First-principles data

perovskite-type BaTiO<sub>3</sub> in which sodium replaces 4 of the barium atoms and tantalum replaces 4 of the titanium atoms in 8 formula units, one quasi-random structure, cell and atomic positions fully optimized
functional: r²SCAN+rVV10
remark: not checked against measurements
relative energy ΔE referenced to 0.5 perovskite BaTiO<sub>3</sub> and 0.5 perovskite NaTaO<sub>3</sub>: 168.8 meV per formula unit